Calculated properties

MgCo₄Ni₂Si₆ in Cmmm / DFT-PBE / cell length a 4.930 Å / unit cell dimension b 8.383 Å / lattice parameter c 7.558 Å
ReSTe, 2D sheet, with the lattice vectors of NbSTe / WC / DOS within ~0.2 eV of E_F 0.903 states/eV per atom
FePt₃ in P4/mmm, at p = 1.5 GPa / DFT-r2SCAN / net spin moment 0.00 μB/atom; vs experiment: FePt3 (disordered fcc, Fm-3m) at ambient pressure: saturation moment per atom = 1 μB (disordered by cold working, low temperature)
SnGe₄Pb in P2₁ / SCAN / computed band gap E_g 0.00 eV